{"compound": "amorphous InGaZnO4 (cooled at 3 K/ps)", "system": "Zn atom (bonded to 4 O; to 5 O without the defect; 3.41 Å from the defect) at interstitial H (charge -1; as a hydroxyl; nearest metals Ga at 2.4 Å, Ga at 2.4 Å, Zn at 2.5 Å, In at 3.1 Å and In at 3.2 Å)", "method": "DFT-r2SCAN", "remark": "such values missed their lab check; a learned potential made the glass; metals trap two of the electrons, and in HSE06 such forms are almost never as stable as charge +1; includes a lasting rearrangement of the glass", "⁶⁷Zn quadrupolar coupling constant C_Q [MHz]": 23.5, "ηQ": 0.66}